Computed values

aqueous oxidation of the Ge-Ge bond of Ge(SiH3)2(OH)-GeH3 (a cluster model of SiGe) by peracetic acid, one-step oxidation pathway at c_etchant = 1 M, model with 3 additional explicit H₂O; ωB97M-V/SMD//B3LYP-D4 (remark: this method missed its lab check; B3LYP-D4 and ωB97M-V disagree, so the saddle may be misplaced; probably too high, as this functional overestimates saddles with a long O-O bond; ωB97M-V's barriers for Ge and SiGe are far above those from measured etch rates); maximum Gibbs energy rise from the reactants or any minimum to a later transition state at 25 °C: 131.9 kJ mol⁻¹; log10 k (Eyring, per bond, k in s⁻¹, 25 °C, 1 M etchant): -10.3; base-10 logarithm of the second-order rate constant per bond in L/(mol·s) from the Eyring equation at 25 °C and infinite dilution: -10.3
As1 In1 Pd5 (No. 123), structure optimized with r2SCAN; r2SCAN meta-GGA; ballistic conductance per unit area across the (001) plane: 0.266 ×10¹⁵ S/m²; ballistic conductance per unit area across the (100) plane: 0.205 ×10¹⁵ S/m²; ballistic conductance per unit area across the (110) plane: 0.217 ×10¹⁵ S/m²; ballistic conductance per unit area across the (101) plane: 0.225 ×10¹⁵ S/m²; ballistic conductance per unit area across the (111) plane: 0.221 ×10¹⁵ S/m²
otherwise Cl-terminated Ge(001)-(2×1), reaction Cl* + H* → HCl(g) (recombinative desorption) at the two atoms of one dimer (Ge-Cl and Ge-H), lateral cell area of 2.56 nm²; HSE06-D3(BJ)//r2SCAN+rVV10 with a ωB97M-V cluster correction (remark: not checked against measurements); energy of reaction to the separated products: 1.99 eV; reaction energy with products still adsorbed: 1.45 eV; desorption energy E_des (gaseous product): 0.53 eV
a-Al2O3 with a surface OH coverage of 7.2 per nm², reaction [C5H7O2]* + Hf(NMe2)4 → NMe2* + [C5H7O2]Hf(NMe2)3* (Hf(NMe2)4 = tetrakis(dimethylamido)hafnium) at a full inhibitor layer of acetylacetone (enol) (bound by Hacac + OH* → C5H7O2* + H2O; 3.6 per nm²), less one molecule per cell,, slab cell with a surface area of 1.11 nm²; r2SCAN+rVV10 (remark: an unconfirmed saddle; one patch of a glass that a learned potential made; the slab has a lower form); q_Bader of the reacting Al atom at the transition state: 2.59 e; q_Bader of the reacting O atom at the transition state: -1.34 e; q_Bader of the reacting Hf atom at the transition state: 2.42 e; q_Bader of the reacting N atom at the transition state: -1.26 e
P(NMe2)3 adsorbed on bare Cu(111), intact molecule, surface coverage 1.14 nm^-2; rev-vdW-DF2; min. d(P–Cu), adsorbate P to surface Cu: 2.34 Å
cubic boron monoarsenide, Cr(B), neutral defect with 3 unpaired electrons, concentration 1 × 10²⁰ cm⁻³; r2SCAN + T-matrix and Boltzmann transport (remark: this method missed its lab check; leaves out scattering by the defect's spin or reorientation; rough, as an atom is too loosely held to be harmonic); LTC at room temperature with the defect modelled solely by its mass difference ΔM: 359 W/m·K; κL (300 K, defect IFC perturbation only): 64.3 W/m·K
Al,Ta-codoped polar orthorhombic ZrO2 (Pca2₁) with 6.25% Al and 6.25% Ta on the cation sites, (001) thin film under -2% biaxial strain, one quasirandom Zr28Al2Ta2O64 supercell; r2SCAN meta-GGA (remark: not checked against measurements); a-axis lattice constant: 5.189 Å; lattice parameter b: 4.930 Å; unit-cell edge c: 5.133 Å
reactant-side complex (Al(CH3)3 + HOSiH2OSiH2OH → Al(OSiH2OSiH2OH)(CH3)2 + CH4, gas phase), singlet; path: proton relay through the neighboring OH; second reactant: a molecular model of a pair of neighbouring silanols; surface modeled: silica; ωB97X-D3(BJ); entropy difference ΔS vs. free reactants (298 K, 1 bar): -187.5 J/(mol K); Hirshfeld group charge Q of the atoms originating from the first reactant: -0.22 e
gas-phase dissociation MoCl4(OEt) → MoCl3(OEt) + Cl; r2SCAN-D4//ωB97X-D3(BJ) (remark: not checked against measurements); bond dissociation energy at 0 K: 2.62 eV
gaseous GeF(NH2)2, name: diamidofluorogermanium; ωB97X-D3(BJ); net Hirshfeld charge on the Ge atom: 0.43 e; net Hirshfeld charge on the F atom: -0.27 e; lowest Hirshfeld group charge among the amido ligands: -0.10 e; most positive Hirshfeld partial charge on a single amido (NH₂) ligand: -0.06 e; Ge Hirshfeld spin population: 0.64; F Hirshfeld spin population: 0.07
amorphous In-Ga-Zn oxide (In:Ga:Zn = 1:3:2), Ga atom (bonded to 5 O at 1.84 to 2.16 Å), defect-free, quenched sample 4; LAK on r2SCAN geometries (remark: such values missed their lab check; a learned potential made the glass); C_Q (e²qQ/h) of ⁷¹Ga: 22.6 MHz
gaseous ReMe⁺, sextet, cation of: methylrhenium; PBE0-D3(BJ)//ωB97X-D3(BJ); electronic energy of the doublet state relative to the sextet state: 0.68 eV